r²SCAN gives the (10$\bar{1}$2) facet of Al$_{3}$S$_{6}$Si in P$\bar{6}$ a surface energy per unit area of 0.3 J/m^2.
r²SCAN gives the (10$\bar{1}$1) facet of MoNbZr$_{7}$ in R3 a surface energy per unit area of 1.7 J/m^2.
r²SCAN+rVV10 predicts that the (100) facet of AuS$_{2}$Tl in I$\bar{4}$2d has a surface energy per unit area of 0.2 J/m^2.
r²SCAN predicts that the (211) facet of Co$_{3}$Ge$_{4}$Si$_{3}$ in Im$\bar{3}$m (no spin) has a surface energy per unit area of 1.0 J/m^2.